Computed values

Within r²SCAN+rVV10, ordered Mg0.5Hg0.5F2 (Cmc21, No. 36) is found to have a density ρ of 6.74 g/cm3, an energy relative to competing phases of 54 meV/atom and a cohesive energy of the solid of 3.71 eV per atom.
Within r²SCAN+rVV10, CaLaZn4 (Imm2, No. 44) is found to have a density ρ of 5.75 g/cm3, an energy relative to competing phases of 1 meV/atom, a cohesive energy of the solid of 2.54 eV per atom and an electronic DOS g(EF) of 0.73 per eV per atom.
Within r²SCAN+rVV10, wurtz-stannite Ag2CdSiS4 is found to have a density ρ of 4.60 g/cm3, an energy relative to competing phases of -7 meV/atom and a cohesive energy of the solid of 3.66 eV per atom.
TlAuO2 (R-3m, No. 166) was studied in r²SCAN+rVV10, where its density ρ equals 11.19 g/cm3, its energy relative to competing phases equals 59 meV/atom, its cohesive energy of the solid equals 3.49 eV per atom and its electronic DOS g(EF) equals 0.30 per eV per atom.
DyRhBi (P-62m) was studied in r2SCAN meta-GGA, where its density ρ equals 11.90 g/cm3, its energy relative to competing phases equals 20 meV/atom and its electronic DOS g(EF) equals 0.50 per eV per atom.
Pd21Pb2P6 (Fm-3m, No. 225) was studied in OFR2, where its density ρ equals 10.75 g/cm3 and its electronic DOS g(EF) equals 0.22 per eV per atom.
Within r²SCAN+U, Ba3FeSbO7 (I4mm, No. 107) is found to have a density ρ of 6.43 g/cm3 and an energy relative to competing phases of 2 meV/atom.
Within r²SCAN+U, Na2Ba2FeTi3Si4O18 (P1, No. 1) is found to have a density ρ of 4.01 g/cm3 and an energy relative to competing phases of 18 meV/atom.
Sc2PtSn (Fm-3m, No. 225) was studied in r²SCAN+rVV10, where its density ρ equals 8.45 g/cm3, its energy relative to competing phases equals 165 meV/atom, its cohesive energy of the solid equals 5.39 eV per atom and its electronic DOS g(EF) equals 0.58 per eV per atom.
Within r2SCAN meta-GGA, Sc3ZrO (P4/mmm, No. 123) is found to have a density ρ of 4.26 g/cm3, an energy relative to competing phases of 110 meV/atom, a cohesive energy of the solid of 5.30 eV per atom and an electronic DOS g(EF) of 1.02 per eV per atom.
Experiment gives NiCO3 (R-3c) a density of 4.389 g/cm³ (rhombohedral). Within r2SCAN meta-GGA, gaspéite (nickelous carbonate) is found to have a density ρ of 4.42 g/cm3, an energy relative to competing phases of -123 meV/atom and a cohesive energy of the solid of 5.57 eV per atom.
K2Hg2NiBr8 (C2/m, No. 12) was studied in r²SCAN+rVV10, where its density ρ equals 5.15 g/cm3, its energy relative to competing phases equals 69 meV/atom and its cohesive energy of the solid equals 2.51 eV per atom.
Within r2SCAN meta-GGA, Bi3SbS6 (P21/m) is found to have a density ρ of 6.02 g/cm3, an energy relative to competing phases of 2 meV/atom and a cohesive energy of the solid of 3.09 eV per atom.
RbMo3S3 (P63/m, No. 176) was studied in r2SCAN meta-GGA, where its density ρ equals 4.92 g/cm3 and its cohesive energy of the solid equals 4.73 eV per atom.
Within r2SCAN meta-GGA, Ba2BeN2 (I4/mmm, No. 139) is found to have a density ρ of 5.06 g/cm3, an energy relative to competing phases of 23 meV/atom and a cohesive energy of the solid of 4.35 eV per atom.
Within r²SCAN+rVV10, CuHg2InS4 (Pmn21) is found to have a density ρ of 6.33 g/cm3, an energy relative to competing phases of 21 meV/atom, a cohesive energy of the solid of 2.97 eV per atom and an electronic DOS g(EF) of 0.00 per eV per atom.
Measurements on Ni2SiO4 (Pnma) find a density of 4.917 g/cm³ (olivine, X-ray density). Within r2SCAN meta-GGA, dinickel orthosilicate (Ni2SiO4) (Pnma, No. 62) is found to have a density ρ of 4.95 g/cm3, an energy relative to competing phases of 6 meV/atom and a cohesive energy of the solid of 5.58 eV per atom.
ordered GeTe0.875S0.125 (P-1, No. 2) was studied in r²SCAN+D4, where its density ρ equals 5.59 g/cm3 and its energy relative to competing phases equals 55 meV/atom.
Within r2SCAN meta-GGA, Sc6Se2S3 (C2/m, No. 12) is found to have a density ρ of 3.99 g/cm3, an energy relative to competing phases of 53 meV/atom, a cohesive energy of the solid of 5.26 eV per atom and an electronic DOS g(EF) of 0.47 per eV per atom.
LaRh2Ge (Cmcm, No. 63) was studied in r2SCAN meta-GGA, where its density ρ equals 8.85 g/cm3, its energy relative to competing phases equals -38 meV/atom, its cohesive energy of the solid equals 5.60 eV per atom and its electronic DOS g(EF) equals 0.42 per eV per atom.
Ti4WC5 (R-3m, No. 166) was studied in r²SCAN+rVV10, where its density ρ equals 7.15 g/cm3, its energy relative to competing phases equals 48 meV/atom, its cohesive energy of the solid equals 7.49 eV per atom and its electronic DOS g(EF) equals 0.20 per eV per atom.
Within r²SCAN+rVV10, Cu16Mg7CrSn8Te32 (I222, No. 23) is found to have a density ρ of 5.53 g/cm3, an energy relative to competing phases of 42 meV/atom and a cohesive energy of the solid of 3.30 eV per atom.
Ti6CN (C2) was studied in r2SCAN meta-GGA, where its density ρ equals 4.59 g/cm3, its energy relative to competing phases equals 102 meV/atom, its cohesive energy of the solid equals 5.79 eV per atom and its electronic DOS g(EF) equals 0.94 per eV per atom.
Within r²SCAN+rVV10, ordered Mg0.75Zn0.25Te (P-43m, No. 215) is found to have a density ρ of 4.20 g/cm3, an energy relative to competing phases of 15 meV/atom and a cohesive energy of the solid of 3.03 eV per atom.